{"formula": "Ti2IrGa3", "sg": "R-3m", "case": "on the lattice of Hf2IrGa3", "xc": "HSEsol", "theoretical energy gap [eV]": 0.00}
{"formula": "Hf3WS6Se2", "sg": "C2/m", "xc": "r2SCAN+rVV10", "theoretical energy gap [eV]": 0.00}
{"formula": "BeZn4Se3Te2", "sg": "Imm2", "xc": "HSE06", "theoretical energy gap [eV]": 2.20}
{"formula": "LaYAl2O6", "sg": "Imm2", "case": "at 9 GPa", "xc": "HSE06@PBE", "theoretical energy gap [eV]": 5.98}
{"formula": "aluminum titanate", "sg": "Pnnm", "case": "(010)-plane biaxial strain: +3%", "xc": "WC", "theoretical energy gap [eV]": 3.67}
{"formula": "lithium hydrogen selenide", "sg": "Cc", "xc": "PBEsol", "theoretical energy gap [eV]": 2.59}
{"formula": "Hf2C3", "sg": "Cmcm", "case": "in the unit cell of Hf2B3", "xc": "r²SCAN", "theoretical energy gap [eV]": 0.00}
{"formula": "ordered Hg0.5Zn0.5S0.5Te0.5", "sg": "R3m", "xc": "B3PW91", "theoretical energy gap [eV]": 0.88}